Simulation summary

Crystal & System & Method & Remark & Result \\
\hline
interstitial H atom close to the interface of amorphous Al2O3 with single-layer MoS2 & at a depth of 0.4 Å inside the single-layer MoS2 measured from interface 1, with 1 O bond(s) in the +1 charge state and 1 S bond(s) in the -1 charge state & HISS & one site in one model; one charge is only metastable; its depth differs with its charge; the same calculation in HSE06 missed its lab check & energy separation from the monolayer MoS2 VBM up to the (+1/-1) transition level 2.97 eV \\
interstitial O atom close to the interface of amorphous HfO2 with single-layer MoS2 & 5.5 Å from interface 1 in a-HfO2, coordinated by 1 Hf and 1 O in the +1 charge state and by 3 Hf in the -2 charge state & TASK & one site in one model; the glass itself may hold the carrier; includes a wider rearrangement of the stack; the defect moves or rebonds away from this site; its depth differs with its charge; the same calculation in HSE06 missed its lab check & energy separation from the monolayer MoS2 VBM up to the (0/-2) transition level 0.69 eV \\
V_Mo in the near-interface region of amorphous SiO2 on a MoS2 monolayer & 3.1 Å inside the 1L-MoS2 from interface 1, site with 6 bonds to S & r²SCAN+rVV10 & one site in one model; one charge is only metastable; includes a wider rearrangement of the stack; the carrier is trapped on other atoms nearby; not converged with the cell's size; a broken-symmetry spin state; the same calculation in HSE06 missed its lab check & energy separation from the monolayer MoS2 VBM up to the (-2/-3) transition level 2.01 eV \\